DFT results

Fm-3m HfN(100) on Pnma BaSi2O5(100) by r2SCAN+rVV10 with HSE06 band edges (remark: this method failed a lab check: a barrier's change between two metals on one substrate) → barrier height Φ_Bn 0.28 eV, barrier height Φ_Bp 6.40 eV
crystalline Mo3NbC4 on amorphous Al2O3 with 4.5 O/nm² between them by r2SCAN (remark: a learned potential made the glass) → vacuum WF of the gate electrode with the dielectric removed 5.157 eV
trinickel silicide/a-HfO2 stack by r2SCAN (remark: a learned potential made the glass) → vacuum WF of the gate electrode with the dielectric removed 4.431 eV, unrelaxed work of separation 1.708 J/m2
MgAg(110) deposited on silver subfluoride (01-11) by r2SCAN+rVV10 → work of interfacial separation 2.03 J/m2, shortest nearest-neighbour distance across the interface 1.91 angstrom, contact potential V_c -0.82 eV
scandium diboride (10-11)/rubidium iodide (110) Schottky contact by r2SCAN+rVV10 with HSE06 band edges (remark: this method failed a lab check: a barrier's change between two metals on one substrate) → barrier height Φ_Bn 1.20 eV, barrier height Φ_Bp 3.40 eV
PtSeS on Mo0.25W0.75Te2 by r2SCAN+rVV10 with HSE06 band edges → electron barrier from Mo0.25W0.75Te2 into PtSeS -0.847 eV
Nb3Al2C(100) deposited on MgPd(100) by r2SCAN+rVV10 → work of interfacial separation 4.21 J/m2, shortest nearest-neighbour distance across the interface 2.07 angstrom, contact potential V_c -0.44 eV
YSc0.25Lu0.75O3/CaSn0.75Ti0.25O3 on NdScO3(001) by a dielectric-dependent hybrid with spin–orbit coupling → hole barrier from YSc0.25Lu0.75O3 into CaSn0.75Ti0.25O3 0.930 eV, computed band gap of YSc0.25Lu0.75O3 6.438 eV, computed band gap of CaSn0.75Ti0.25O3 5.192 eV
rhenium(0001)/berlinite-structured gallium phosphate (01−12) stack by r2SCAN+rVV10 (remark: this method failed a lab check: a work of adhesion's change between two substrates) → work of separation (WoS) 1.54 J/m2, adhesion work (no more than twice the surface energy of the metal) 1.54 J/m2, Young–Dupré contact angle 121 °
nickel germanide (101) deposited on Pt2Te3(0001) by r2SCAN+rVV10 → work of interfacial separation 1.29 J/m2, shortest nearest-neighbour distance across the interface 2.51 angstrom, contact potential V_c 0.02 eV
cubic gallium nitride (110) deposited on zinc orthostannate (100) [spinel (110)] by r2SCAN+rVV10 → work of interfacial separation 1.98 J/m2, shortest nearest-neighbour distance across the interface 1.86 angstrom, interfacial dipole -0.67 eV
largely disordered Lu3Ru/a-HfO2 stack, interfacial oxygen 7 nm⁻² by r2SCAN (remark: a learned potential made the glass; this method failed its lab check) → WF_eff 3.396 eV